First-principles data

At the r²SCAN+rVV10 level, one Ne atom in a-MgAl2O4 (at one cell's bottleneck, in a ring of 2 Al, 2 Mg and 4 O atoms, centred 1.86 Å from the nearest atom of the undisturbed glass, closest contact Ne to Al 2.13 Å, at the transition state) (remark: a learned potential made the glass) shows a net atomic charge on Ne (Bader) of -0.08 e, a largest shift in position of a host atom of 0.39 angstrom and a strain energy of the glass network of 0.66 eV.